First-principles data

Task: estimate the AM05 result for CaLa2CuAl3Ge2 (Amm2).
Answer: formation enthalpy -0.56 eV per atom

Task: estimate the PBEsol result for Sr₂Ca₄P₃At₃ (C2/m).
Answer: formation enthalpy -1.41 eV per atom

Q: What does r²SCAN+SOC give for Cs2GeF4Br2 (I4/mmm)?
A: The formation enthalpy is -2.45 eV per atom.

Task: estimate the LAK result for Ir₅GaAl₄ (P4/mmm) (remark: doubtful: it includes the strain energy of another functional's geometry).
Answer: formation enthalpy -0.95 eV per atom

Q: What does GAM give for Zr2AgAl3 (R-3m)?
A: The formation enthalpy is -0.41 eV per atom.

Task: estimate the r²SCAN+rVV10 result for LiIrAs₂O₆ (R3).
Answer: formation enthalpy -1.26 eV per atom

Task: estimate the r2SCAN result for Ru₃As₂P₁₀ (P1).
Answer: formation enthalpy -0.47 eV per atom

Task: estimate the PET-OMat-S (machine-learned potential) result for InGa₄N₅ (Imm2).
Answer: formation enthalpy -0.38 eV per atom

Q: What does HSE06 give for Sr₂PdPtAg₂Ge₄ (C222)?
A: The formation enthalpy is -0.54 eV per atom.

Q: What does r2SCAN give for AgZnGaAl₂ (I4mm)?
A: The formation enthalpy is 0.11 eV per atom.

Task: estimate the PET-OMat-S (machine-learned potential) result for Cu₂TiSe₃ (C2/m).
Answer: formation enthalpy -0.64 eV per atom

Q: What does r2SCAN give for Cd₃S₂Se (Imm2)?
A: The formation enthalpy is -0.80 eV per atom.

Q: What does HSE06 give for LaCuSi₂ (R3̄m) (remark: doubtful: it includes the strain energy of another functional's geometry)?
A: The formation enthalpy is -0.50 eV per atom.

Q: What does HSE06 give for MgZnGa (P63/mmc)?
A: The formation enthalpy is -0.10 eV per atom.

Q: What does BEEF-vdW give for Y₂CoRh₂Ge (C2/m)?
A: The formation enthalpy is -0.70 eV per atom.

Task: estimate the BEEF-vdW result for KSbTe₂ (P4mm).
Answer: formation enthalpy -0.43 eV per atom

Q: What does HSE06 give for Sn₄CGe₃ (Amm2)?
A: The formation enthalpy is 0.57 eV per atom.

Q: What does LDA give for MoRh₂Al (P4/mmm)?
A: The formation enthalpy is -0.64 eV per atom.

Q: What does rev-vdW-DF2 give for Au₃InSb₂ (I4/mmm)?
A: The formation enthalpy is -0.04 eV per atom.

Q: What does LDA give for K₂CsOI (P4/mmm) (remark: doubtful: it includes the strain energy of another functional's geometry)?
A: The formation enthalpy is -1.45 eV per atom.

Q: What does PBEsol give for Rh₂CdZn₃ (Cmmm)?
A: The formation enthalpy is -0.28 eV per atom.

Task: estimate the HSE06 result for SnGe₂SeTe₂ (P3m1) (remark: doubtful: it includes the strain energy of another functional's geometry).
Answer: formation enthalpy -0.16 eV per atom

Q: What does RPA@r²SCAN give for Co₂WAl (P4/mmm)?
A: The formation enthalpy is -0.18 eV per atom.

Task: estimate the PBEsol result for LaBiO4 (I41/a).
Answer: formation enthalpy -2.02 eV per atom

Task: estimate the PBEsol+D3(BJ) result for AuInTe₂ (I4̄2d).
Answer: formation enthalpy -0.07 eV per atom

Q: What does TM give for Zn2BiSbO6 (R-3) (remark: doubtful: it includes the strain energy of another functional's geometry)?
A: The formation enthalpy is -1.48 eV per atom.

Q: What does r2SCAN give for LaAuZnP₂ (P3m1)?
A: The formation enthalpy is -0.85 eV per atom.

Task: estimate the r²SCAN+rVV10 result for ZrMoSe₄ (C2/m).
Answer: formation enthalpy -0.98 eV per atom

Task: estimate the MACE-MPA-0 (machine-learned potential) result for BaSr₃Te₄ (P4/mmm).
Answer: formation enthalpy -1.76 eV per atom

Q: What does rVV10 give for Ir₄S₃OCl₄ (P3m1)?
A: The formation enthalpy is -0.48 eV per atom.

Task: estimate the r2SCAN result for Sn₂Ge₃Se₂S₃ (Cm).
Answer: formation enthalpy -0.25 eV per atom

Q: What does rev-vdW-DF2 give for CaSbAsO₆ (P312) (remark: doubtful: it includes the strain energy of another functional's geometry)?
A: The formation enthalpy is -1.98 eV per atom.